Calculated properties

* c-Si, H-Fe pair (H_i–Fe_i), charge +1, spin 1, about Cs symmetry, nucleus: Si with 4 Si at 2.34 to 2.36 Å and 1 H at 2.41 Å, 4.63 Å from the atom with the most spin: PBEsol on HSE06 geometries (remark: the isotropic part lacks core polarization) isotropic hyperfine interaction with the ²⁹Si nucleus 6.70 MHz, ²⁹Si anisotropic HFCC A_aniso (A∥ = A_iso + 2A_aniso) 0.04 MHz
* silanol-terminated SiO2(101) in the α-cristobalite structure, αOH = 4.9 OH/nm² (single silanols only), reaction O-AlMe(OiPr)* + H2O → O-Al(OH)(OiPr)* + CH4 (co-reactant's ligand exchange; following O-H* + AlMe2(OiPr) → O-AlMe(OiPr)* + CH4; the grafted Al is bonded to one O and one OH of the surface), 1.63 nm² surface cell: transition-state theory on r2SCAN+rVV10 (remark: this method missed its lab check on barriers; a lower path may exist) lg(k/s⁻¹), adsorbed state → TS, at 400 °C 4.7
* non-crystalline HfO2 with 6.7 surface OH groups per square nanometer, reaction O-H* + AlMe2(OiPr) → O-AlMe2* + iPrOH (AlMe2(OiPr) = isopropoxodimethylaluminium), 1.19 nm² supercell, gas pressure 10 Pa: transition-state theory on optB88-vdW//r2SCAN+rVV10 (remark: r2SCAN+rVV10 missed its lab check on sticking probabilities; includes a rearrangement of the surface; one patch of a glass that a learned potential made) log10 of the net turnover frequency in s⁻¹ at 150 °C, neglecting competing reactions 4.4, log10 of the net turnover frequency in s⁻¹ at 250 °C, neglecting competing reactions 4.3, log10 of the net turnover frequency in s⁻¹ at 350 °C, neglecting competing reactions 4.3, log10 of the net turnover frequency in s⁻¹ at 450 °C, neglecting competing reactions 4.3
* ScAl7N8 (space group Cm), Mo on Sc's site, an ordered alloy: r2SCAN with HSE06 band edges most positive stable charge 3 e, q_min (lowest stable charge state) -2 e